According to HISS, V_O with added H near the a-SiO2/a-InGaZnO4 interface (model 2) (6.6 Å into the amorphous InGaZnO4 from interface 1) (remark: one site in one model; one charge is only metastable; the glass itself may hold the carrier; the passivant doesn't stay bonded at the defect; the defect moves or rebonds away from this site; an unsure charge correction; its depth differs with its charge; the same calculation in HSE06 missed its lab check) has an ε(+3/+1) − E_VBM, a-InGaZnO4 of 4.16 eV.